First-principles data

1. otherwise clean Ge(001)-2×1 in which the first atom's dimer partner is one B atom, reaction Cl* + H* → HCl(g) (recombinative desorption) at neighbouring atoms of two dimers in one row (Ge-Cl and Ge-H), 2.56 nm² surface cell: r2SCAN+rVV10 (remark: not checked against measurements) ΔE to the non-interacting products (reaction energy) 1.80 eV, E$_{rxn}$, adsorbed final state, no desorption 1.56 eV, desorption energy of the gaseous product 0.24 eV